Computed values

amorphous InGaZnO4, Ga atom (neighbours O at 1.81, 1.81, 1.86 and 1.88 Å; nearest metal Ga at 2.85 Å; 2.46 Å from the defect) at interstitial H (charge 0; as H on metal; nearest metals Zn at 2.0 Å, Ga at 2.5 Å, Zn at 2.6 Å, Ga at 2.8 Å and Ga at 3.2 Å) by HSE06 on r2SCAN geometries (remark: a learned potential made the glass; the structure isn't a minimum in HSE06; this form is never the stable one in HSE06) -> spin-up minus spin-down s-electron count in the atomic PAW sphere -0.003 electrons, p spin population ρp inside the atom's PAW sphere -0.002 electrons, local d spin magnetization in the PAW sphere 0.004 electrons